Within TASK, N on O's site with added H near the interface of amorphous Al2O3 on amorphous InGa3Zn2O8 (2.5 Å into the amorphous InGa3Zn2O8 from interface 1) (remark: one site in one model; the passivant doesn't stay bonded at the defect; includes a wider rearrangement of the stack; an unsure charge correction; the same calculation in HSE06 missed its lab check) is found to have a Fermi level above the amorphous InGa3Zn2O8 VBM at which charge states +6 and 0 have equal formation energy of 1.09 eV and a Fermi level above the amorphous InGa3Zn2O8 VBM at which charge states +5 and 0 have equal formation energy of 1.16 eV.